We ran r2SCAN on cubic Cs2LaNpO6 in Fm-3m and found that its net magnetization is 0.00 μ_B/atom.